Simulation summary

| compound | symmetry | system | theory | min. optical phonon freq. at Γ (imag. as negative) [1/cm] |
|---|---|---|---|---|
| LiAgClBr | No. 123 | -1.2% equibiaxial strain in (100) | PBE+D3 | -105.8 |
| lithium carbide (LiC6) | No. 191 | - | GGA-PBEsol | 235.7 |